## sulfur as an impurity at the asymmetrical 52.2° (3 -4 0)//(2 -11 10) boundary (Σ = 75) in b.c.c. molybdenum, lowest configuration found in the search, areal density 5.37 solute atoms/nm²
LAK + Landauer transport results
remark: the same calculation in r2SCAN missed its lab check on pure metals' clean boundaries; the solute changed the boundary's structure; a lower structure may exist
specific resistance added to the clean boundary's: 0.308 fΩ m²
specific resistance: 1.31 fΩ m²
mean electron reflection probability (incident from the (3 -4 0) grain): 60.1 %
mean electron reflection probability (incident from the (2 -11 10) grain): 59.4 %
Landauer conductance per area: 0.4573 ×10¹⁵ S/m²

## Ta at the Σ3 (111)[1-10] symmetric tilt grain boundary (coherent twin) in fcc Cu, substituting for Cu, 1.51 solute atoms per nm²
r²SCAN + Landauer transport results
remark: this method missed its lab check on pure metals' clean boundaries; the solute hardly binds there; the solute's site lies off the boundary plane; may not be converged
specific resistance added to the clean boundary's: 0.375 fΩ m²
specific resistance: 0.400 fΩ m²
mean electron reflection probability: 30.9 %
Landauer conductance per area: 0.7712 ×10¹⁵ S/m²

## interstitial carbon at an asymmetric 22° grain boundary in hexagonal close-packed ruthenium, boundary planes (10 -9 -1 7)/(5 -11 6 7), 101 sites prescreened with a machine-learned potential, this one at rank 96 from the most stable, 0.84 solute atoms per square nanometre
r²SCAN + Landauer transport results
remark: this method missed its lab check on pure metals' clean boundaries
specific resistance added to the clean boundary's: 0.054 fΩ m²
specific resistance: 0.716 fΩ m²
mean electron reflection probability (incident from the (10 -9 -1 7) grain): 52.7 %
mean electron reflection probability (incident from the (5 -11 6 7) grain): 53.8 %
Landauer conductance per area: 0.7435 ×10¹⁵ S/m²

## substitutional P on Al sites at the Σ3 (111)[1-10] STGB in CsCl-structured NiAl, solute coverage 3.52 atoms/nm²
PBEsol + Landauer transport results
remark: the same calculation in r2SCAN missed its lab check on pure metals' clean boundaries; may not be converged
specific resistance added to the clean boundary's: 0.223 fΩ m²
specific resistance: 0.903 fΩ m²
mean electron reflection probability: 49.5 %
Landauer conductance per area: 0.5479 ×10¹⁵ S/m²